monoclinic Cu<sub>8</sub>Al (space group C2/m)
functional: r2SCAN
remark: doubtful
D(E) averaged from about 0.2 eV below to about 0.2 eV above E<sub>F</sub>: 0.284 states/eV per atom

cubic LaCu<sub>3</sub>O<sub>4</sub> (space group Pm-3n), at a pressure of 8 GPa
functional: WC
D(E) averaged from about 0.4 eV below to about 0.4 eV above E<sub>F</sub>: 0.391 states/eV per atom

trigonal SrCu<sub>2</sub>PbSb<sub>2</sub> (space group P-3m1)
functional: PET-MAD-S 1.6 (machine-learned potential)
mean atomic volume: 25 Å³/atom

hexagonal GdPdAl (space group P-62m)
functional: HSE06
heat of formation: -0.9 eV atom⁻¹

CaCu6Ga2 (space group P4/mmm), on the lattice of CaCu6Si2
functional: BLYP
calculated electronic band gap: 0.0 eV

tetragonal Fe<sub>3</sub>PdNi<sub>12</sub> (space group P4/mmm), under +1.5% shear between [001] and [110]
functional: EAM (force field)
energy relative to the unstrained structure: 0.872 meV/atom
shear stress τ: 1.644 GPa

ScPb2TaO6 (space group P4/mmm)
functional: HSE06
calculated smallest direct gap: 3.125 eV

trigonal Ni<sub>7</sub>PtSn<sub>8</sub> (space group P-3m1)
functional: HISS
calculated electronic band gap: 0.0 eV

Bi2Ir2O7 (space group Fd-3m)
functional: PET-OMat-S (machine-learned potential)
mean atomic volume: 13 Å³/atom

monoclinic Au<sub>2</sub>GeSe<sub>3</sub> (space group Cm)
functional: PBEsol
minimum optical phonon frequency ω<sub>min</sub> at the Γ point (imaginary modes negative): -79.23 cm^-1

CrZr2NbN4 (space group C2/m)
functional: MACE-MPA-0 (machine-learned potential)
compression modulus: 218 GPa

orthorhombic hafnia (space group Pmn2<sub>1</sub>), under +2.25% shear between [100] and [010]
functional: LDA
remark: doubtful
m<sub>h</sub>* (harmonic average over directions): 3.327 m_0